{"formula": "Mo", "sg": "Im-3m", "case": "randomly placed Cl atoms on Mo sites, 6.0 per 100 lattice sites", "xc": "r2SCAN on PBEsol geometries", "approximate Mo share of the projected DOS at the Fermi level [%]": 98, "approximate Cl share of the projected DOS at the Fermi level [%]": 2}
{"formula": "TiSi2", "sg": "Fddd", "case": "randomly placed S atoms on Si sites, 6.2 per 100 lattice sites, or 9% of the Si sites", "xc": "r2SCAN on PBEsol geometries", "approximate Ti share of the projected DOS at the Fermi level [%]": 80, "approximate Si share of the projected DOS at the Fermi level [%]": 17, "approximate S share of the projected DOS at the Fermi level [%]": 3}
{"formula": "NiSi", "sg": "Pnma", "case": "random distribution of Ga on the Si sublattice, 3.1 defects per 100 lattice sites, i.e. 6% of the Si sublattice", "xc": "r2SCAN on PBEsol geometries", "approximate Ni share of the projected DOS at the Fermi level [%]": 80, "approximate Si share of the projected DOS at the Fermi level [%]": 18, "approximate Ga share of the projected DOS at the Fermi level [%]": 2}
{"formula": "Al", "sg": "Fm-3m", "case": "random distribution of Ni on the Al sublattice, defect-to-lattice-site ratio 2.9:100", "xc": "r2SCAN on PBEsol geometries", "approximate Al share of the projected DOS at the Fermi level [%]": 82, "approximate Ni share of the projected DOS at the Fermi level [%]": 18}